First-principles data

Crystal	Space group	Functional	Result	measured
Sc5O4N	R-3m	r2SCAN meta-GGA	density 4.55 g cm⁻³; energy relative to competing phases 60 meV/atom; E_coh 6.60 eV per atom; density of states at the Fermi level 0.38 per eV per atom	-
alpha-HgS	P3121	r2SCAN meta-GGA	density 7.62 g cm⁻³; energy relative to competing phases -140 meV/atom; E_coh 1.95 eV per atom	density 8.18 g/cm³ (cinnabar, 298 K, approximate); HgS (phase not stated): cohesive energy 391 kJ/mol (heats of formation)
Bi2Tl	P6/mmm	r2SCAN+rVV10	density 11.02 g cm⁻³; energy relative to competing phases 16 meV/atom; density of states at the Fermi level 0.47 per eV per atom	-
BiThSb	Pnma	r2SCAN+rVV10	density 10.13 g cm⁻³; energy relative to competing phases 26 meV/atom; E_coh 4.71 eV per atom; density of states at the Fermi level 0.11 per eV per atom	-